Simulation summary

compound & space group & method & energy relative to the bcc structure [meV/atom] \\
\hline
Rb & I4/mmm & RPA@r2SCAN & 0.88 \\
Nb & Fd$\bar{3}$m & GFN1-xTB (tight binding) & 225.2 \\